Simulation summary

Q: What does r2SCAN meta-GGA give for tetragonal ErAgTe$_{2}$ (erbium silver telluride) in P$\bar{4}$2$_{1}$m?
A: The powder SHG coefficient is 2.65 pm/V, the largest second-harmonic generation d coefficient for all-parallel polarisations is 3.63 pm/V and the Miller δ is 0.004 pm/V.

Q: What does r2SCAN meta-GGA give for orthorhombic N$_{3}$PSr$_{2}$ in Cmce (temperature: 600 K)?
A: The cutoff frequency for 50% of the phonon heat transport is 61 cm^-1 and the cutoff frequency for 90% of the phonon heat transport is 358 cm^-1.